Simulation summary

RhZnLaGe2 (I-4m2), neutral vacant Ge site, supercell size: 25 atoms by GGA-PBEsol → DOS within ~0.4 eV of EF 0.570 states/eV per atom
MoSi2-type AlAu2, Al-site Zn, 1/16 substitution by SOGGA11 → DOS within ~0.4 eV of EF 0.256 states/eV per atom
SrCuCrAs2 (I-4m2) by r²SCAN → DOS within ~0.4 eV of EF 0.377 states/eV per atom, spin polarization P close to the Fermi level 91.00 %, largest single-site spin moment (m_max) 3.190 Bohr magnetons
LaNiGe (P63/mmc), neutral Ni vacancy, 24-atom cell by HSEsol → DOS within ~0.4 eV of EF 0.595 states/eV per atom
SnAuAg (F-43m), neutral vacant Sn site, supercell size: 24 atoms by HSE12s → DOS within ~0.4 eV of EF 0.370 states/eV per atom
InPt6Cr (P4/mmm), Cr-site Cu, 1/4 substitution by BEEF-vdW → DOS within ~0.4 eV of EF 0.924 states/eV per atom, spin polarization P close to the Fermi level 29.08 %, largest single-site spin moment (m_max) 2.628 Bohr magnetons
IrIn6 (P4/mmm), Cd substituting for In (site 1 of 3), 1 in 24 by SCAN+rVV10 → DOS within ~0.4 eV of EF 0.401 states/eV per atom
WTaS3Se (Cm), Ta-site Sb, Sb doping level: 25% by rVV10 → DOS within ~0.4 eV of EF 0.323 states/eV per atom
ordered GeSe0.625S0.375 (Cm) by rev-vdW-DF2 → DOS within ~0.4 eV of EF 0.089 states/eV per atom, alloy formation enthalpy from the P3m1 parent compounds GeS and GeSe 4.961 meV per atom
B8 AlAs, Al-site Cu, Cu doping level: 16.7% by HSE → DOS within ~0.4 eV of EF 0.289 states/eV per atom
ordered Ge1.5Si1.5C (Pmm2), neutral vacant Si site (site 2 of 3), supercell size: 32 atoms by r²SCAN → DOS within ~0.4 eV of EF 0.137 states/eV per atom
LiO8 (P-1), Li-site Ca, 1/4 substitution by r2SCAN+D3(BJ) (remark: doubtful: a missing or small moment may come from starting with too little spin, or none) → DOS within ~0.4 eV of EF 0.292 states/eV per atom
Al7Mg4Ge (C2), close dopant pair by r²SCAN → DOS within ~0.4 eV of EF 0.403 states/eV per atom
ZrCd3 (Pm-3m), neutral Cd vacancy, 32-atom cell by HSE → DOS within ~0.4 eV of EF 0.654 states/eV per atom
ordered Sn0.6Ge0.4 (Imm2) by GGA-PBEsol → DOS within ~0.4 eV of EF 0.107 states/eV per atom
Sn3Ta2Se10 (P-1), Sn-site In (site 1 of 2), 1/6 substitution by r2SCAN+rVV10 → DOS within ~0.4 eV of EF 0.257 states/eV per atom